Calculated properties

formula  system  functional  remark  result
H/Ge(110) at a coverage of one H on every top-layer Ge atom  etch step (*Ge)(*GeH)2GeCl + HF(g) → (*Ge)(*GeH)GeClF + *GeH2 (HF breaking the Ge-Ge chain bond), 1.36 nm² surface cell  HSE06-D3(BJ)//r2SCAN+rVV10 with a ωB97M-V cluster correction  r2SCAN+rVV10 missed its lab check on barriers  activation barrier (from the adsorbed state) 2.66 eV; transition-state energy (relative to the separated reactants) 2.38 eV; reverse barrier 1.42 eV
2×1-reconstructed Si0.5Ge0.5(100) surface, one Cl per dimer atom  etch step Cl(g) → Cl (on its neighbour Si), with none of the surface's bonds parted (the first reaction of Cl• near the Si-Si back bond of (*Ge)(*GeCl)(*Si)SiCl), 1.22 nm² surface cell  r2SCAN+rVV10  this method missed its lab check on barriers; another bond may react more easily; its electronic state is in doubt; one random arrangement of the alloy; semilocal DFT tends to lower or remove radicals' barriers; the etchant has already bound at the start; the saddle may be that of another motion  activation barrier (from the start of the path) 0.05 eV
Ta(110) with a terrace F density of 7.3 per nm²  etch step *TaOF + *F → TaOF2(g) (the Ta is an adatom, and takes F from the terrace), 1.23 nm² surface cell  r2SCAN+rVV10  not checked against measurements; a higher saddle may lie on the way  activation barrier 0.92 eV; reverse barrier (from the adsorbed products) 0.64 eV
hydroxylated monoclinic ZrO2(001), with 7.5 bridging OH per nm²  etch step *Zr + *OH + HI(g) → *Zr-I + H2O(g) (HI turning OH into H2O), 1.07 nm² cell  RPBE//r2SCAN+rVV10  not checked against measurements; a barrierless path may exist  activation barrier (from the adsorbed state) 0.03 eV; transition-state energy (relative to the separated reactants) 0.18 eV; reverse barrier (from the adsorbed products) 0.50 eV; overall barrier (largest rise from any state to a later one, desorption included) 0.30 eV